## amorphous SiO2 with 4.1×10¹⁴ OH/cm², reaction O-H* + HfCl4 → O-HfCl3* + HCl at a full inhibitor layer of bis(dimethylamino)dimethylsilane (bound by SiMe2(NMe2)2 + H* → SiC4H12N* + C2H7N; 2.1 per nm²), 10 Pa gas pressure, 1.45 nm² cell
transition-state theory on rev-vdW-DF2//r2SCAN+rVV10 results
remark: not checked against measurements; one patch of a glass that a learned potential made; the slab has a lower form; with estimated vibrations
Arrhenius activation energy of desorption of the gaseous product (250 °C): 0.29 eV
log10 of the rate constant of desorption of the gaseous product in s⁻¹ (250 °C): 12.8